DFT results

With r2SCAN meta-GGA, we obtain for hydrogen diffusion along the CSL heterointerface of Rh(111) and Ta-terminated TaN(0001) in the WC structure (near-coincidence 16:13 cell, rotated through 13.9°, TaN layer under 1.5% and 1.5% in-plane strain) (remark: this method missed its lab check; an idealized interface) a hydrogen interstitial migration energy in the [-101] direction of 0.68 eV and a hydrogen interstitial migration energy in the [1-21] direction of 0.68 eV.

With DFT (PBEsol), we obtain for intergranular diffusion of H along the Σ9 (221)[1-10] symmetric tilt boundary in fcc Ir (remark: the same calculation in r2SCAN missed its lab check) a hydrogen interstitial migration energy in the [1-10] direction of 0.18 eV and a hydrogen interstitial migration energy in the [11-4] direction of 0.97 eV.